{"formula": "CaYSn₆", "sg": "P4/mmm", "xc": "r²SCAN", "second-order elastic constant C11 [GPa]": 77.9, "second-order elastic constant C12 [GPa]": 46.0, "second-order elastic constant C13 [GPa]": 45.0, "second-order elastic constant C33 [GPa]": 74.5, "second-order elastic constant C44 [GPa]": 29.2, "second-order elastic constant C66 [GPa]": 32.3}
{"formula": "PaTcPO", "sg": "P4/nmm", "xc": "r²SCAN", "zz component of the Tc electric-field-gradient tensor in its principal axis system [×10²¹ V/m²]": 8.24, "technetium electric field gradient (EFG) asymmetry parameter": 0.00, "magnitude of the Tc quadrupole coupling constant [MHz]": 25.7, "highest nuclear quadrupole resonance frequency of technetium [MHz]": 4.28, "zz component of the P electric-field-gradient tensor in its principal axis system [×10²¹ V/m²]": -1.37, "phosphorus electric field gradient (EFG) asymmetry parameter": 0.00}
{"formula": "Zn2FeCr3O8", "sg": "R-3m", "xc": "r2SCAN+U", "ΔE to next VB (same spin) [eV]": 0.08}
{"formula": "Rb₂NpTaS₆", "sg": "R3̄m", "xc": "r2SCAN+rVV10", "number of 4p electrons per rubidium atom in filled states": 6.0, "VBM-referenced center of mass of the occupied Rb 4p partial DOS [eV]": -10.34, "number of 6d electrons per neptunium atom in filled states": 2.7, "number of 5f electrons per neptunium atom in filled states": 3.9, "VBM-referenced center of mass of the occupied Np 5f partial DOS [eV]": -1.47, "number of 5d electrons per tantalum atom in filled states": 3.5}
{"formula": "Ti₆NbBi", "sg": "Amm2", "xc": "r²SCAN", "magnitude of the Bi quadrupole coupling constant [MHz]": 106, "highest nuclear quadrupole resonance frequency of bismuth [MHz]": 17.4}
{"formula": "Ca₃VPd₁₂", "sg": "P4/mmm", "xc": "r²SCAN", "formation energy [eV per atom]": -0.46}
{"formula": "C18H15BrNO3P", "sg": "P-1", "xc": "r2SCAN+rVV10", "effective mass of electrons at an angle of 5° to the normal of the ab plane [m₀]": 4.5, "electron effective mass at 18° from the normal to the bc plane [m₀]": 7.7, "me* at 11° from b [m₀]": 11}
{"formula": "Yb(IO3)3", "sg": "P21/c", "xc": "r²SCAN", "energy above the hull (EAH) [meV atom⁻¹]": 0.0, "E_coh [eV per atom]": 3.37, "ρ [g/cm^3]": 5.81, "energy of formation including the spin-orbit interaction [eV per atom]": -0.951, "measured": "Yb(IO3)3 (phase not stated): density 6.03 g/cm³ (calculated X-ray density), formation enthalpy -322 kcal/mol (298.15 K)"}